First-principles data

compound & space group & case & theory & remark & result \\
\hline
GeLaMn$_{2}$ & R-3m, rhombohedral & - & DFT-PBEsol & - & N(E) within ~0.4 eV of E$_{F}$ 0.908 states/eV per atom \\
NbO$_{8}$Ti$_{2}$V & C222, orthorhombic & - & DFT-PBEsol & - & N(E) within ~0.4 eV of E$_{F}$ 0.387 states/eV per atom; spin polarization near the Fermi level 75.27 %; highest spin moment of any atom 1.496 μ_B; energy relative to the composition-weighted average of TiVO$_{4}$ and TiNbO$_{4}$ in their P21 forms -35.46 meV/atom \\
face-centered cubic Sn & - & - & DFT-PBE & doubtful & N(E) within ~0.4 eV of E$_{F}$ 0.602 states/eV per atom \\
CSi$_{5}$ & I-4m2, tetragonal & - & r2SCAN+D4 & - & N(E) within ~0.4 eV of E$_{F}$ 0.057 states/eV per atom \\
AuCuSn & I4/mmm, tetragonal & neutral vacancy on the Au sublattice (V$_{Au}$), 30-atom supercell & DFT-r2SCAN & - & N(E) within ~0.4 eV of E$_{F}$ 0.299 states/eV per atom \\
Al$_{3}$Lu & P6$_{3}$/mmc, hexagonal & Cd atom occupying an Al lattice site (Cd$_{Al}$), on 1 of 18 sublattice sites & rev-vdW-DF2 & - & N(E) within ~0.4 eV of E$_{F}$ 0.369 states/eV per atom \\
AlAs$_{2}$Ga$_{3}$Sb$_{2}$ & P3m1, trigonal & Si atom occupying a Sb lattice site (Si$_{Sb}$) (site 2 of 2), on 1 of 8 sublattice sites & DFT (LDA) & doubtful & N(E) within ~0.4 eV of E$_{F}$ 0.084 states/eV per atom \\
orthorhombic PtSi & Pnma & Zn substituting for Pt, 12.5% Zn & DFT (LDA) & - & N(E) within ~0.4 eV of E$_{F}$ 0.289 states/eV per atom \\
MnNiSeTe & P3m1, trigonal & P atom occupying a Te lattice site (P$_{Te}$), 11.1% P-doped & DFT-PBE & - & N(E) within ~0.4 eV of E$_{F}$ 0.585 states/eV per atom; spin polarization near the Fermi level 16.06 %; total magnetic moment per cell 27.62 μ_B; highest spin moment of any atom 3.683 μ_B \\
IrPSr & P2$_{1}$3, cubic & As atom occupying a P lattice site (As$_{P}$), 25% As-doped & DFT-PBEsol & - & N(E) within ~0.4 eV of E$_{F}$ 0.251 states/eV per atom \\
Hf$_{3}$S$_{2}$Se$_{2}$Te$_{2}$ & - & neutral vacancy on the Te sublattice (V$_{Te}$) in a sheet, 27-atom supercell & DFT-PBEsol & - & N(E) within ~0.4 eV of E$_{F}$ 0.311 states/eV per atom \\
rock-salt CTa & - & - & DFT-PBE & - & N(E) within ~0.4 eV of E$_{F}$ 0.307 states/eV per atom \\
bcc Fe & Im-3m, cubic & substitutional Nb atom (Nb$_{Fe}$), on 1 of 32 sublattice sites & DFT-r2SCAN & - & N(E) within ~0.4 eV of E$_{F}$ 0.669 states/eV per atom; spin polarization near the Fermi level -39.67 %; total magnetic moment per cell 75.71 μ_B; highest spin moment of any atom 2.600 μ_B \\
WMoC2 & Pmm2 & - & WC & - & N(E) within ~0.4 eV of E$_{F}$ 0.192 states/eV per atom \\
Si$_{6}$Ta$_{2}$Zr & C222, orthorhombic & - & LDA+SOC & - & N(E) within ~0.4 eV of E$_{F}$ 0.245 states/eV per atom \\
Ni$_{2}$Si$_{2}$Y & I4/mmm, tetragonal & Ag atom occupying a Ni lattice site (Ag$_{Ni}$), on 1 of 10 sublattice sites & DFT-PBE & - & N(E) within ~0.4 eV of E$_{F}$ 0.564 states/eV per atom \\
KO$_{3}$Sn & P4mm, tetragonal & Pb atom occupying a Sn lattice site (Pb$_{Sn}$), 25% Pb-doped & DFT-PBE & doubtful & N(E) within ~0.4 eV of E$_{F}$ 0.759 states/eV per atom \\
δ-WN & P-6m2 & O substituting for N, under +0.8% of biaxial strain in the (0001) plane, 5.56% O & LAK & - & N(E) within ~0.4 eV of E$_{F}$ 0.422 states/eV per atom \\
AuCuIn$_{2}$ & P-3m1, trigonal & - & DFT-PBE & - & N(E) within ~0.4 eV of E$_{F}$ 0.411 states/eV per atom \\
WVS4 & P-6m2 & neutral W vacancy, 24-atom cell & DFT (LDA) & - & N(E) within ~0.4 eV of E$_{F}$ 0.703 states/eV per atom; spin polarization near the Fermi level -1.65 %; total magnetic moment per cell 1.179 μ_B; highest spin moment of any atom 0.268 μ_B \\
V3Mn3Ga2N2 & P-4m2 & neutral Mn-on-Ga antisite (next to 4 Mn and 8 V), 40-atom cell & DFT-PBE & - & N(E) within ~0.4 eV of E$_{F}$ 0.936 states/eV per atom; spin polarization near the Fermi level -11.02 %; total magnetic moment per cell 18.57 μ_B; highest spin moment of any atom 2.348 μ_B \\
Ag$_{2}$CoCu$_{4}$Ni & P4/nmm, tetragonal & - & DFT-PBEsol & - & N(E) within ~0.4 eV of E$_{F}$ 0.799 states/eV per atom; spin polarization near the Fermi level -44.53 %; highest spin moment of any atom 1.476 μ_B \\
MgAl & R-3m & In substituting for Al, 1 in 16 & DFT-PBEsol & - & N(E) within ~0.4 eV of E$_{F}$ 0.434 states/eV per atom \\
InGaNAs & P3m1 & neutral As vacancy, 36-atom cell & DFT-PBEsol & - & N(E) within ~0.4 eV of E$_{F}$ 0.105 states/eV per atom \\
NbSSe & P-6m2, hexagonal & I atom occupying a Se lattice site (I$_{Se}$), on 1 of 8 sublattice sites & rev-vdW-DF2 & doubtful & N(E) within ~0.4 eV of E$_{F}$ 0.608 states/eV per atom \\
Al$_{3}$CoNi$_{2}$ & P-3m1, trigonal & Au atom occupying a Ni lattice site (Au$_{Ni}$), 25% Au-doped & DFT-PBEsol & - & N(E) within ~0.4 eV of E$_{F}$ 0.548 states/eV per atom \\
CoSi & Pnma, orthorhombic & - & DFT-PBEsol & - & N(E) within ~0.4 eV of E$_{F}$ 0.532 states/eV per atom \\
Hf$_{2}$N$_{5}$NbTi$_{2}$ & R3m, rhombohedral & - & DFT-PBEsol & - & N(E) within ~0.4 eV of E$_{F}$ 0.365 states/eV per atom \\
Ba$_{2}$LiO$_{6}$Os & Fm-3m, cubic & Bi atom occupying an Os lattice site (Bi$_{Os}$), on 1 of 4 sublattice sites & DFT (LDA) & doubtful & N(E) within ~0.4 eV of E$_{F}$ 0.165 states/eV per atom \\
MoN & P31c & - & DFT (LDA) & - & N(E) within ~0.4 eV of E$_{F}$ 0.394 states/eV per atom \\
N$_{2}$TaW & Pmm2, orthorhombic & O atom occupying a N lattice site (O$_{N}$) (next to 4 Ta and 2 W), 25% O-doped & TPSS & - & N(E) within ~0.4 eV of E$_{F}$ 0.524 states/eV per atom \\
TaPtSe4 & P-3m1 & neutral Pt interstitial, 24-atom cell & r2SCAN+rVV10 & - & N(E) within ~0.4 eV of E$_{F}$ 0.388 states/eV per atom \\